carbon (Fd-3m, #227) (under uniaxial strain of -1.2% in the [111] direction) was studied in MACE-MPA-0 (machine-learned potential), where its E(ε) − E(0) equals 2.738 meV/atom and its σ (uniaxial, tension positive) equals -12.98 GPa.

GaAl4N2P3 (I-4m2) (+0.8% biaxial strain in the (001) plane) was studied in DFT-r2SCAN, where its frequency of the lowest Γ-point optical mode (negative values denote imaginary frequencies) equals 99.12 cm^-1.

Cu3Te2 (R32, #155) (fixed Pd3Te2 cell) was studied in revTPSS, where its DOS within ~0.2 eV of EF equals 0.761 states/eV per atom.

Within DFT-PBEsol, Ta6MoW3 (Amm2, #38) is found to have a formation enthalpy of -0.11 eV/atom.

Within DFT-PBEsol, MgCo5 (P-62m, #189) is found to have a formation enthalpy of 0.14 eV/atom.

WRe2S5Te (P3m1, #156) was studied in r2SCAN+D3(BJ), where its mean atomic volume equals 18.8 Å³ per atom.

Sc4Ru3In (P4/mmm, #123) was studied in HSE12s, where its DOS within ~0.2 eV of EF equals 0.443 states/eV per atom.

Within DFT-r2SCAN, Cd4SSeTe2 (R3m) (+1% biaxial strain in the (0001) plane) (remark: without LO-TO splitting) is found to have a maximum zone-center phonon frequency (no LO-TO splitting) of 266 cm^-1.